Simulation summary

aqueous cleavage of the Si-C bond of Si(OH)3-CH2SiH3 (a cluster model of SiC or SiCO) by HF with H3O⁺, 3 further explicit waters, etchant at 1 mol/L, its parts already together, dissociative path by LC-ωPBE-D3(BJ)/SMD//B3LYP-D4 (remark: this method missed its lab check; no saddle was found, so a constrained structure stands in for it; in ωB97M-V/SMD it lies below a neighboring minimum, so is no barrier from that side) → TS3 free energy relative to infinitely separated reactants (Si–F bond-forming step with 2 H transfers, T = 25 °C) 123.0 kJ mol⁻¹